Formula, Case, Theory, Remark, Result
"Si(100)-(2×1):H, one H per surface dimer atom", "reaction Si-H* + SiHCl3 → Si-SiHCl2* + HCl (ligand exchange on a hydrogen-ended surface), 1.18 nm² supercell", rev-vdW-DF2//r²SCAN+rVV10, not checked against measurements, "ΔE‡ (from the adsorbed state) 1.78 eV; relative energy of the transition state (zero = separated reactants) 1.49 eV; ΔE‡_rev (adsorbed products) 1.12 eV; maximum uphill energy along the full pathway through desorption, from any state to any later one 1.78 eV"
amorphous SiO2 slab with a surface OH density of 4.1 nm⁻² bearing the O-Ru(CO)3(tmm·H)* species from addition of Ru(tmm)(CO)3 to O-H*, "reaction Ru(CO)3(tmm·H)* + H2 → RuH(CO)3(tmm·H)* + H* (with that H on an atom that held the fragment), surface cell area 1.45 nm²", r²SCAN+rVV10, not checked against measurements; one patch of a glass that a learned potential made; the slab has a lower form, barrier height measured from the adsorbed state 1.31 eV; ΔETS (vs. separated reactants) 1.22 eV
bare Cu(111), "reaction Ta(NMe2)5 → C10H29N5Ta* + H* (by C-H scission; Ta(NMe2)5 = pentakis(dimethylamido)tantalum), 0.88 nm² cell", optB88-vdW//r²SCAN+rVV10, r2SCAN+rVV10 missed its lab check on barriers; crowded by its periodic images, barrier height measured from the adsorbed state 0.75 eV; ΔETS (vs. separated reactants) -0.59 eV
amorphous Si3N4 slab with NH2 and NH densities of 4.3 and 4.3 nm⁻² bearing the N-WCl4* species left when WCl5 reacts with N-H* and gives off HCl, "reaction WCl4* + H2 → WHCl3* + HCl, surface cell area 1.16 nm²", ωB97M-V//r²SCAN+rVV10, not checked against measurements; its edge-sharing tetrahedra may be unusually reactive; one patch of a glass that a learned potential made; the slab has a lower form, "barrier height measured from the adsorbed state 1.40 eV; ΔETS (vs. separated reactants) 1.31 eV; reaction energy to the adsorbed products, relative to the separated reactants 0.76 eV; reaction energy from the separated reactants to the separated products 1.10 eV; desorption energy of the gaseous by-product 0.34 eV"